Simulation summary

Q: What does GFN1-xTB (tight binding) give for ordered Sn0.375Ge0.625 (space group Pm, no. 6)?
A: The volume is 27.2 Å³/atom.